| Formula | System | Theory | Remark | lg(r_net / s⁻¹) per site, competing pathways excluded, T = 150 °C | lg(r_net / s⁻¹) per site, competing pathways excluded, T = 250 °C | lg(r_net / s⁻¹) per site, competing pathways excluded, T = 350 °C |
|---|---|---|---|---|---|---|
| amorphous InGaZnO4 with 6.9 OH/nm² | reaction [C6H6N]* + HfCl4 → Cl* + [C6H6N]HfCl3 at a full inhibitor layer of aniline (bound by aniline + OH* → C6H6N* + H2O; 4.3 per nm²), lateral cell area 1.16 nm², under 10 Pa of gas | transition-state theory on rev-vdW-DF2//r²SCAN+rVV10 | not checked against measurements; one patch of a glass that a learned potential made; the slab has a lower form; with estimated vibrations | -10.9 | -9.0 | -7.7 |